Calculated properties

α-quartz SiO2(0001), geminal silanol density 9.7 nm⁻², band of the Si-O stretch of OH bonded to Si (mixed with the motion of the slab's own bonds; the higher in wavenumber of 2 such; one mode per cell) at the reacting site after the step O-H* + SiMe3(NMe2) → O-SiMe3* + HNMe2, 1.4 nm² cell by PBEsol (remark: not checked against measurements; the product may have lower forms) => infrared intensity (per cell, field normal to the surface) 16 km/mol